Calculated properties

LiAgUF8 [I-4m2] / LDA+U+SOC (remark: doubtful: the cell and its end members may not have kept one structure) / ΔE_mix vs. I4/mmm Ag2UF8 and I4/mmm Li2UF8 22.62 meV atom⁻¹